ordered MgGe0.5Sn0.5O3 [Cc], biaxially strained by +0.5% in the (100) plane / r²SCAN / unit-cell parameter a 10.90 Å / lattice constant b 9.151 Å / c lattice constant 5.578 Å / theoretical density 4.365 g/cm3 / mean NN distance 1.869 Å / smallest first-neighbour distance of germanium 1.741 Å
CdMnO2 [R-3m], at 10 GPa / GGA-PBE / unit-cell parameter a 3.199 Å / c lattice constant 15.73 Å / theoretical density 7.124 g/cm3 / mean NN distance 2.228 Å / smallest first-neighbour distance of oxygen 2.188 Å / longest O–neighbour distance in the first coordination sphere 2.347 Å